## La3Rh4Ge4 (Immm), r2SCAN structure, axes a < b < c
PBEsol + Boltzmann transport with a constant mean free path results
remark: the same calculation in r2SCAN missed its lab check; so anisotropic that a polycrystal's value can lie far from the mean
ordinary Hall coefficient R0 at 295 K in a weak field parallel to a (negative for electron-like carriers): 8.00 ×10⁻¹⁰ m³/C
ordinary Hall effect (OHE) coefficient in a weak b-axis magnetic field at 295 K (negative for electrons): -0.790 ×10⁻¹⁰ m³/C
ordinary Hall resistivity per unit field ρH/B at 295 K for weak B along c (negative for electron-like conduction): -3.63 ×10⁻¹⁰ m³/C
direction-averaged initial slope dρ_H/dB of the ordinary Hall resistivity at 295 K (negative if electron-like): 1.19 ×10⁻¹⁰ m³/C